Relaxed structures from a DFT study of La substituting for Hf at the (-111) twin boundary in monoclinic HfO2

They can include metastable forms and reference structures, such as a clean host or a free molecule. Learned potentials proposed many of the starting structures, and made any amorphous part.

A periodic cell (Hf119LaO240, charge -1), relaxed in r2SCAN:
360
Lattice="10.2331 -6.5272 0 9.9524 6.5272 0 3.0351 1.2752 31.4417" pbc="T T T"
O 1.636 0.689 0.035
O 8.364 0.69 0.036
O 15.094 0.689 0.035
O 9.994 -2.753 0.267
O 6.492 3.775 0.267
O 13.219 3.775 0.267
Hf 9.936 -4.961 0.52
O 6.256 -0.594 0.455
O 12.986 -0.594 0.456
Hf 6.432 1.567 0.522
Hf 13.159 1.566 0.521
O 9.48 5.933 0.456
Hf 8.267 -1.399 0.733
Hf 14.996 -1.399 0.734
Hf 11.491 5.128 0.734
Hf 5.055 -2.093 1.118
Hf 11.784 -2.094 1.117
Hf 8.278 4.434 1.123
O 6.978 -2.96 1.23
O 13.708 -2.959 1.231
Hf 3.253 1.526 1.244
Hf 9.98 1.526 1.245
Hf 16.71 1.525 1.243
O 10.202 3.568 1.23
O 3.471 -0.634 1.567
O 10.2 -0.634 1.566
O 16.928 -0.634 1.568
O 11.505 -4.11 1.816
O 8 2.418 1.821
O 14.728 2.418 1.817
O 8.722 -4.927 2.138
O 5.218 1.601 2.14
O 11.945 1.601 2.139
O 7.995 -0.943 2.776
O 14.724 -0.944 2.779
O 11.218 5.582 2.779
O 5.217 -1.784 3.159
O 11.947 -1.784 3.158
O 8.441 4.744 3.161
O 3.021 1.316 3.407
O 9.749 1.316 3.408
O 16.478 1.315 3.407
Hf 3.205 -0.871 3.694
Hf 9.935 -0.872 3.692
Hf 16.664 -0.87 3.697
O 9.774 -2.911 3.802
O 6.269 3.617 3.806
O 12.996 3.617 3.803
Hf 11.724 -3.826 3.966
Hf 8.218 2.703 3.974
Hf 14.947 2.701 3.966
Hf 8.482 -4.469 4.139
Hf 4.977 2.06 4.141
Hf 11.702 2.061 4.14
O 10.43 -5.356 4.306
O 6.926 1.171 4.311
O 13.652 1.172 4.307
Hf 6.737 -0.863 4.389
Hf 13.466 -0.862 4.39
Hf 9.96 5.665 4.394
O 6.971 -3.052 4.692
O 13.7 -3.051 4.693
O 10.19 3.477 4.697
O 4.749 0.031 4.892
O 11.477 0.03 4.89
O 18.205 0.03 4.894
O 8.663 -0.767 5.276
O 15.391 -0.761 5.281
O 11.886 5.764 5.28
O 11.52 -3.361 5.944
O 14.743 3.166 5.942
O 8.009 3.167 5.954
O 8.718 -4.194 6.311
O 5.213 2.34 6.317
O 11.937 2.337 6.31
O 6.493 -1.088 6.531
O 13.221 -1.089 6.532
O 9.714 5.441 6.535
Hf 6.732 -3.279 6.843
Hf 13.462 -3.278 6.846
O 3.039 1.212 6.938
O 9.763 1.211 6.938
O 16.494 1.213 6.945
Hf 9.948 3.249 6.854
Hf 4.986 0.323 7.091
Hf 11.713 0.321 7.085
Hf 18.442 0.323 7.101
Hf 1.739 -0.337 7.289
Hf 8.466 -0.34 7.286
Hf 15.194 -0.336 7.292
O 3.691 -1.229 7.411
O 10.42 -1.233 7.411
O 17.145 -1.227 7.421
Hf 10.224 -3.271 7.53
Hf 13.442 3.263 7.528
Hf 6.717 3.261 7.551
O 10.471 -5.457 7.826
O 6.958 1.067 7.825
O 13.686 1.076 7.817
O 8.245 -2.361 8.042
O 11.467 4.175 8.042
O 14.972 -2.353 8.052
O 12.164 -3.195 8.412
O 8.657 3.344 8.428
O 15.387 3.348 8.411
O 4.785 0.753 9.079
O 11.516 0.763 9.068
O 18.258 0.779 9.084
O 8.708 -0.057 9.449
O 1.985 -0.048 9.467
O 15.414 -0.023 9.466
O 9.992 -3.488 9.672
O 6.471 3.01 9.686
O 13.211 3.041 9.66
O 6.534 -1.196 10.03
O 13.232 -1.184 9.991
Hf 6.711 0.842 9.989
Hf 20.177 0.842 9.995
Hf 13.44 0.853 9.982
O 9.757 5.335 10.039
Hf 8.473 -2.073 10.24
Hf 11.696 4.454 10.25
Hf 15.194 -2.055 10.254
Hf 11.958 -2.708 10.399
Hf 8.452 3.821 10.433
Hf 15.186 3.814 10.401
O 10.429 2.888 10.538
O 17.14 2.903 10.549
O 13.91 -3.634 10.562
Hf 3.528 0.854 10.681
Hf 10.253 0.854 10.658
Hf 16.98 0.856 10.686
O 17.156 -1.313 10.857
O 10.419 -1.325 10.953
O 13.654 5.191 10.962
O 11.748 -4.759 11.2
O 8.262 1.731 11.181
O 14.95 1.788 11.197
O 5.452 0.84 11.588
O 12.177 0.933 11.581
O 18.939 0.895 11.602
O 8.226 -1.604 12.245
O 14.781 -1.574 12.198
O 11.467 4.958 12.238
O 12.126 -2.415 12.54
O 8.818 4.016 12.529
O 15.411 4.104 12.549
O 3.274 0.645 12.817
O 9.997 0.616 12.796
O 16.743 0.808 12.783
O 6.5 2.731 13.043
O 9.975 -3.573 13.144
Hf 10.185 -1.531 13.143
O 13.176 2.989 13.139
Hf 13.428 5.011 13.136
Hf 11.928 -4.438 13.236
Hf 8.422 2.004 13.224
Hf 15.128 2.112 13.242
La 16.939 -1.545 13.323
Hf 5.206 1.356 13.685
Hf 11.915 1.421 13.654
Hf 18.689 1.425 13.676
Hf 13.651 -1.53 13.841
O 13.865 0.64 13.841
Hf 7.03 -1.599 13.894
O 20.732 0.624 13.927
Hf 10.278 4.939 13.895
O 7.235 0.538 14.028
O 13.659 -3.745 14.153
O 10.144 2.711 14.19
O 16.884 2.779 14.192
O 5.094 -0.727 14.369
O 11.78 -0.683 14.381
O 18.753 -0.597 14.487
O 8.943 -1.364 14.73
O 12.17 5.194 14.724
O 15.343 -1.223 14.877
O 12.064 2.24 15.532
O 18.788 2.225 15.548
O 5.341 2.271 15.515
O 11.548 -3.275 15.764
O 14.81 3.242 15.792
O 8.052 3.337 15.784
O 6.964 -1.933 16.106
O 10.223 4.586 16.127
O 16.975 0.342 16.19
O 3.548 0.354 16.203
O 10.241 0.368 16.223
O 13.61 -2 16.306
Hf 13.605 -4.074 16.355
Hf 10.106 2.444 16.362
Hf 16.828 2.419 16.363
Hf 5.009 -1.129 16.534
Hf 11.708 -1.149 16.557
Hf 18.492 -1.099 16.576
Hf 8.415 -0.524 16.731
Hf 11.674 5.997 16.743
Hf 15.105 -0.545 16.795
O 6.433 0.339 16.939
O 13.149 0.336 16.933
Hf 10.148 -4.127 17.032
O 19.926 0.338 16.992
Hf 6.635 2.417 17.029
Hf 13.367 2.394 17.029
O 9.849 -1.945 17.346
O 13.096 4.583 17.34
O 16.591 -1.934 17.37
O 12.083 -5.006 17.575
O 8.544 1.535 17.562
O 15.283 1.5 17.591
O 4.628 2.493 17.959
O 11.341 2.524 17.966
O 18.06 2.523 17.968
O 15.292 4.846 18.521
O 8.569 4.85 18.544
O 12.027 -1.642 18.559
O 8.128 -0.825 18.89
O 11.369 5.691 18.901
O 14.847 -0.836 18.953
O 10.334 -3.915 19.2
O 6.832 2.615 19.206
O 13.556 2.609 19.201
Hf 10.096 -1.719 19.472
Hf 16.831 -1.731 19.482
O 3.585 0.313 19.543
O 10.301 0.327 19.54
O 17.04 0.317 19.537
Hf 13.334 4.796 19.465
Hf 11.849 -5.332 19.703
Hf 8.341 1.202 19.707
Hf 15.068 1.199 19.722
Hf 4.855 1.876 19.895
Hf 11.579 1.88 19.902
Hf 18.31 1.877 19.898
O 13.127 -3.78 20.098
Hf 6.612 -1.744 20.12
Hf 13.325 -1.745 20.139
O 9.624 2.748 20.115
O 16.352 2.744 20.117
Hf 9.843 4.785 20.131
O 6.374 0.437 20.445
O 19.833 0.437 20.446
O 13.094 0.446 20.459
O 8.587 -2.631 20.681
O 15.321 -2.644 20.691
O 11.82 3.895 20.683
O 18.134 -1.8 21.049
O 14.628 4.722 21.039
O 11.386 -1.8 21.056
O 8.557 0.713 21.701
O 15.286 0.71 21.71
O 22.016 0.718 21.701
O 4.629 1.565 22.083
O 11.355 1.571 22.085
O 18.086 1.566 22.08
O 6.85 -1.532 22.292
O 13.575 -1.534 22.296
O 10.079 4.995 22.298
Hf 6.61 0.654 22.589
Hf 13.337 0.657 22.595
Hf 20.069 0.656 22.589
O 10.309 -3.831 22.679
O 6.809 2.695 22.679
O 13.537 2.696 22.677
Hf 8.354 -2.941 22.853
Hf 15.085 -2.943 22.854
Hf 11.581 3.587 22.856
Hf 11.606 -2.29 23.026
Hf 8.106 4.237 23.023
Hf 14.835 4.238 23.018
O 9.647 -1.397 23.221
O 16.38 -1.399 23.217
O 12.879 5.13 23.211
Hf 3.119 0.645 23.282
Hf 9.845 0.645 23.283
Hf 16.577 0.644 23.286
O 13.118 -3.695 23.592
O 9.613 2.833 23.593
O 16.343 2.832 23.59
O 5.106 -0.275 23.806
O 11.831 -0.273 23.808
O 18.563 -0.274 23.807
O 7.899 0.596 24.181
O 14.63 0.596 24.185
O 21.358 0.594 24.18
O 15.294 -3.435 24.845
O 11.79 3.094 24.844
O 18.517 3.092 24.844
O 11.376 -2.605 25.206
O 7.872 3.923 25.206
O 14.601 3.922 25.202
O 3.361 0.859 25.437
O 10.088 0.86 25.438
O 16.818 0.859 25.439
Hf 13.356 -3.486 25.752
O 6.844 -1.448 25.757
O 13.572 -1.448 25.758
Hf 9.85 3.042 25.753
Hf 16.579 3.042 25.752
O 10.068 5.079 25.758
Hf 11.609 -0.582 25.968
Hf 18.339 -0.583 25.968
Hf 14.834 5.944 25.966
Hf 8.121 0.097 26.158
Hf 14.85 0.096 26.16
Hf 11.346 6.624 26.158
Hf 9.86 -3.505 26.405
O 6.149 0.974 26.36
O 12.877 0.974 26.36
O 19.607 0.974 26.359
Hf 6.357 3.023 26.405
Hf 13.086 3.023 26.405
O 9.637 -1.318 26.677
O 16.366 -1.318 26.678
O 12.862 5.209 26.676
O 11.835 -4.402 26.982
O 8.33 2.125 26.983
O 15.059 2.125 26.983
O 14.63 -3.54 27.362
O 11.126 2.987 27.361
O 17.853 2.987 27.361
O 11.863 -1.269 27.897
O 18.592 -1.269 27.897
O 15.087 5.258 27.896
O 7.913 -0.23 28.297
O 14.642 -0.23 28.298
O 11.138 6.298 28.297
O 10.102 -3.302 28.539
O 6.598 3.226 28.54
O 13.327 3.225 28.539
Hf 9.825 -1.12 28.836
Hf 16.554 -1.12 28.837
Hf 13.05 5.407 28.835
O 3.309 0.948 28.911
O 10.037 0.948 28.911
O 16.766 0.947 28.911
Hf 8.044 1.81 29.118
Hf 14.772 1.81 29.118
Hf 21.5 1.81 29.117
Hf 4.742 2.397 29.327
Hf 11.471 2.398 29.327
Hf 18.199 2.397 29.327
Hf 13.091 -1.166 29.493
Hf 9.588 5.361 29.492
Hf 16.315 5.361 29.492
O 6.212 0.907 29.643
O 12.94 0.907 29.644
O 19.669 0.907 29.642
O 13.026 -3.323 29.775
O 9.521 3.204 29.775
O 16.249 3.204 29.775
O 8.392 -1.956 30.11
O 15.12 -1.955 30.113
O 11.616 4.569 30.107
O 11.147 -0.963 30.313
O 17.877 -0.962 30.314
O 14.371 5.565 30.313
O 7.556 2.592 31.116
O 14.284 2.592 31.116
O 21.013 2.592 31.115

A periodic cell (Hf119LaO240, charge -1), relaxed in r2SCAN:
360
Lattice="10.2331 -6.5272 0 9.9524 6.5272 0 3.0351 1.2752 31.4417" pbc="T T T"
O 1.611 0.69 0.166
O 8.341 0.689 0.163
O 15.07 0.687 0.165
O 9.98 -2.75 0.392
O 6.476 3.777 0.391
O 13.202 3.777 0.392
Hf 9.91 -4.958 0.644
O 6.229 -0.593 0.582
O 12.958 -0.593 0.584
Hf 6.407 1.569 0.644
Hf 13.135 1.567 0.643
O 9.452 5.935 0.583
Hf 8.24 -1.398 0.854
Hf 14.969 -1.399 0.852
Hf 11.463 5.13 0.853
Hf 5.027 -2.088 1.253
Hf 11.756 -2.088 1.253
Hf 8.251 4.44 1.253
O 6.949 -2.955 1.361
O 13.678 -2.956 1.359
Hf 3.227 1.528 1.367
Hf 9.956 1.529 1.365
Hf 16.684 1.529 1.366
O 10.172 3.572 1.36
O 3.438 -0.633 1.7
O 10.167 -0.632 1.7
O 16.896 -0.633 1.7
O 11.475 -4.105 1.952
O 7.97 2.421 1.951
O 14.698 2.421 1.951
O 8.693 -4.924 2.271
O 5.189 1.602 2.27
O 11.917 1.602 2.269
O 7.957 -0.939 2.91
O 14.687 -0.94 2.91
O 11.181 5.588 2.911
O 5.179 -1.779 3.294
O 11.908 -1.779 3.293
O 8.403 4.748 3.294
O 2.986 1.321 3.538
O 9.714 1.321 3.537
O 16.442 1.321 3.538
Hf 3.164 -0.866 3.824
Hf 9.894 -0.866 3.823
Hf 16.623 -0.866 3.824
O 9.734 -2.905 3.939
O 6.229 3.621 3.936
O 12.958 3.621 3.937
Hf 11.685 -3.822 4.096
Hf 8.18 2.704 4.095
Hf 14.909 2.705 4.095
Hf 8.441 -4.464 4.268
Hf 4.936 2.063 4.267
Hf 11.665 2.063 4.266
O 10.39 -5.349 4.446
O 6.885 1.177 4.445
O 13.614 1.177 4.445
Hf 6.696 -0.856 4.52
Hf 13.427 -0.856 4.518
Hf 9.92 5.673 4.521
O 6.926 -3.047 4.83
O 13.654 -3.047 4.83
O 10.15 3.48 4.83
O 4.704 0.037 5.029
O 11.434 0.037 5.026
O 18.162 0.037 5.027
O 8.619 -0.759 5.413
O 15.348 -0.762 5.414
O 11.843 5.768 5.415
O 11.471 -3.356 6.082
O 7.965 3.171 6.081
O 14.695 3.172 6.082
O 11.893 2.342 6.45
O 8.668 -4.183 6.452
O 5.162 2.342 6.45
O 6.443 -1.078 6.668
O 13.173 -1.078 6.667
O 9.668 5.451 6.669
Hf 6.679 -3.271 6.981
Hf 13.408 -3.271 6.98
Hf 9.904 3.256 6.976
O 2.983 1.22 7.081
O 9.713 1.221 7.08
O 16.44 1.22 7.075
Hf 4.93 0.33 7.23
Hf 11.665 0.33 7.225
Hf 18.389 0.333 7.234
Hf 8.415 -0.33 7.415
Hf 15.144 -0.332 7.418
Hf 11.637 6.196 7.42
O 10.364 -1.221 7.546
O 17.094 -1.223 7.55
O 3.636 -1.223 7.551
Hf 10.174 -3.256 7.665
Hf 6.667 3.271 7.664
Hf 13.398 3.268 7.666
O 10.412 -5.449 7.972
O 6.903 1.077 7.967
O 13.638 1.077 7.97
O 8.187 -2.344 8.182
O 14.917 -2.347 8.181
O 11.412 4.179 8.18
O 12.113 -3.169 8.557
O 8.608 3.358 8.553
O 15.336 3.352 8.559
O 4.723 0.763 9.224
O 11.461 0.76 9.215
O 18.175 0.77 9.218
O 1.921 -0.045 9.602
O 8.645 -0.039 9.597
O 15.378 -0.045 9.6
O 9.927 -3.478 9.803
O 6.429 3.049 9.807
O 13.151 3.046 9.806
Hf 6.649 0.847 10.115
Hf 13.396 0.854 10.129
Hf 20.114 0.865 10.125
O 6.462 -1.183 10.19
O 13.201 -1.182 10.204
O 9.693 5.352 10.191
Hf 8.411 -2.063 10.373
Hf 15.146 -2.065 10.382
Hf 11.64 4.46 10.374
Hf 8.395 3.827 10.545
Hf 11.899 -2.723 10.559
Hf 15.117 3.803 10.562
O 13.861 -3.625 10.699
O 10.343 2.903 10.691
O 17.077 2.911 10.705
Hf 3.432 0.869 10.828
Hf 10.184 0.862 10.803
Hf 16.888 0.873 10.827
O 10.369 -1.323 11.094
O 17.104 -1.314 11.108
O 13.594 5.208 11.1
O 11.678 -4.746 11.338
O 8.172 1.774 11.341
O 14.898 1.78 11.347
O 5.396 0.926 11.724
O 12.11 0.935 11.708
O 18.828 0.943 11.698
O 8.166 -1.558 12.355
O 14.917 -1.597 12.364
O 11.399 4.903 12.362
O 12.113 -2.413 12.691
O 8.623 4.105 12.686
O 15.33 4.106 12.7
O 9.923 0.632 12.932
O 3.189 0.631 12.951
O 16.636 0.639 12.961
O 9.908 -3.556 13.238
Hf 10.131 -1.527 13.264
Hf 16.865 -1.522 13.286
O 6.418 2.96 13.26
O 13.122 2.959 13.257
Hf 13.354 5.003 13.268
Hf 8.339 2.089 13.38
Hf 11.84 -4.412 13.496
Hf 15.061 2.113 13.507
Hf 5.123 1.408 13.745
Hf 18.585 1.4 13.728
Hf 11.858 1.392 13.752
O 20.562 0.549 13.919
Hf 6.944 -1.569 13.974
Hf 13.672 -1.565 13.97
O 13.812 0.552 13.966
Hf 10.176 4.98 13.978
O 7.14 0.609 14.084
O 13.731 -3.738 14.16
O 16.951 2.803 14.176
O 10.12 2.736 14.256
O 5.023 -0.704 14.505
O 11.724 -0.73 14.513
O 18.477 -0.673 14.469
O 8.85 -1.325 14.837
O 12.089 5.229 14.829
O 15.578 -1.309 14.851
O 11.577 -3.746 15.559
O 5.282 2.2 15.631
O 12.045 2.203 15.629
O 18.765 2.191 15.619
O 14.812 2.799 15.571
O 7.995 3.393 15.8
O 6.83 -1.926 16.166
O 13.564 -1.921 16.151
O 10.159 4.608 16.172
O 3.483 0.385 16.296
O 10.264 0.38 16.334
O 16.948 0.366 16.291
Hf 13.572 -4.089 16.423
Hf 16.851 2.418 16.424
Hf 10.103 2.482 16.434
Hf 18.429 -1.123 16.622
Hf 11.748 -0.97 16.692
Hf 5.026 -0.948 16.695
Hf 8.42 -0.55 16.804
Hf 15.138 -0.511 16.839
Hf 11.636 5.99 16.846
O 19.894 0.311 17.036
Hf 10.15 -4.168 17.085
O 13.171 0.375 17.136
Hf 13.392 2.424 17.086
Hf 6.59 2.488 17.07
O 6.388 0.385 17.183
O 9.963 -1.988 17.311
O 16.565 -1.894 17.418
O 8.481 1.537 17.375
O 13.161 4.569 17.36
O 12.049 -5.004 17.694
O 15.307 1.546 17.691
O 14.725 -3.96 18.042
O 18.083 2.51 18.034
O 11.323 2.575 18.048
O 12.119 -1.781 18.584
O 8.566 4.771 18.603
O 15.312 4.812 18.607
O 8.182 -1.014 18.859
O 14.868 -0.824 18.986
O 11.377 5.667 18.952
O 6.641 2.714 19.183
O 10.334 -3.924 19.269
O 13.572 2.6 19.264
Hf 10.151 -1.762 19.516
O 10.539 0.252 19.497
Hf 16.824 -1.722 19.573
O 3.58 0.311 19.583
O 17.065 0.326 19.611
Hf 13.374 4.785 19.562
Hf 11.856 -5.329 19.807
Hf 15.1 1.198 19.814
La 8.352 1.28 19.786
Hf 4.823 1.881 19.993
Hf 11.661 1.871 19.994
Hf 18.326 1.892 19.994
Hf 13.349 -1.751 20.226
Hf 6.64 -1.745 20.223
O 16.378 2.744 20.211
Hf 9.88 4.804 20.219
O 13.117 -3.8 20.26
O 9.858 2.826 20.393
O 19.851 0.446 20.533
O 6.25 0.376 20.592
O 13.162 0.427 20.559
O 8.622 -2.624 20.791
O 15.304 -2.61 20.794
O 11.949 3.96 20.818
O 11.408 -1.815 21.131
O 7.913 4.693 21.116
O 14.646 4.677 21.131
O 15.322 0.701 21.809
O 11.794 7.207 21.801
O 8.554 0.559 21.945
O 11.4 1.531 22.19
O 4.617 1.576 22.199
O 18.102 1.557 22.178
O 6.85 -1.569 22.411
O 13.58 -1.548 22.405
O 10.082 4.996 22.39
Hf 6.619 0.625 22.725
Hf 13.359 0.632 22.705
Hf 20.081 0.642 22.694
O 6.826 2.676 22.735
O 10.328 -3.846 22.773
O 13.557 2.672 22.795
Hf 11.593 3.57 22.932
Hf 15.087 -2.953 22.961
Hf 8.371 -2.95 22.965
Hf 11.615 -2.301 23.126
Hf 8.117 4.22 23.111
Hf 14.841 4.217 23.124
O 16.402 -1.417 23.31
O 12.891 5.112 23.329
O 9.676 -1.433 23.386
Hf 3.125 0.63 23.39
Hf 9.861 0.628 23.424
Hf 16.596 0.632 23.394
O 13.118 -3.703 23.71
O 9.627 2.819 23.691
O 16.352 2.809 23.709
O 5.109 -0.291 23.923
O 11.854 -0.293 23.931
O 18.573 -0.287 23.91
O 14.649 0.566 24.293
O 21.361 0.583 24.289
O 7.888 0.62 24.353
O 11.791 3.088 24.947
O 15.304 -3.449 24.952
O 18.52 3.073 24.959
O 11.384 -2.623 25.327
O 7.876 3.906 25.306
O 14.605 3.907 25.318
O 3.361 0.846 25.55
O 10.099 0.847 25.577
O 16.826 0.841 25.556
Hf 13.355 -3.501 25.863
O 6.843 -1.463 25.889
O 13.578 -1.465 25.887
Hf 9.853 3.027 25.855
Hf 16.58 3.027 25.863
O 10.068 5.066 25.878
Hf 11.613 -0.6 26.084
Hf 18.341 -0.599 26.076
Hf 14.833 5.931 26.083
Hf 8.119 0.087 26.291
Hf 14.853 0.084 26.272
Hf 11.344 6.614 26.268
Hf 9.861 -3.516 26.52
O 6.139 0.96 26.501
O 12.883 0.962 26.467
O 19.609 0.96 26.469
Hf 6.358 3.007 26.519
Hf 13.081 3.011 26.51
O 9.634 -1.334 26.802
O 16.366 -1.334 26.794
O 12.859 5.199 26.794
O 11.835 -4.415 27.103
O 8.327 2.121 27.108
O 15.059 2.113 27.1
O 14.627 -3.556 27.478
O 11.121 2.972 27.473
O 17.851 2.967 27.48
O 11.857 -1.27 28.024
O 18.584 -1.268 28.018
O 15.076 5.254 28.024
O 7.905 -0.236 28.434
O 14.634 -0.236 28.417
O 11.128 6.29 28.415
O 10.098 -3.31 28.659
O 6.591 3.22 28.66
O 13.319 3.217 28.652
Hf 9.816 -1.129 28.957
Hf 16.544 -1.127 28.952
O 3.296 0.941 29.039
O 10.026 0.942 29.038
O 16.753 0.942 29.041
Hf 13.039 5.399 28.951
Hf 8.031 1.805 29.237
Hf 14.761 1.805 29.23
Hf 21.491 1.802 29.233
Hf 4.729 2.395 29.443
Hf 11.458 2.395 29.441
Hf 18.188 2.396 29.446
Hf 13.083 -1.168 29.614
Hf 9.577 5.359 29.611
Hf 16.302 5.359 29.616
O 6.198 0.905 29.773
O 12.931 0.904 29.768
O 19.66 0.903 29.771
O 13.008 -3.328 29.902
O 9.503 3.199 29.901
O 16.231 3.199 29.902
O 8.38 -1.976 30.226
O 15.106 -1.97 30.221
O 11.602 4.555 30.219
O 11.133 -0.965 30.442
O 17.86 -0.966 30.439
O 14.352 5.561 30.442
O 7.533 2.597 31.246
O 14.261 2.596 31.244
O 20.99 2.596 31.246
